DFT results

## tetragonal Hf4N4Zr (I4/m, No. 87), -0.5% isotropic strain within the (001) plane
HSE06 results
calculated energy band gap: 0.00 eV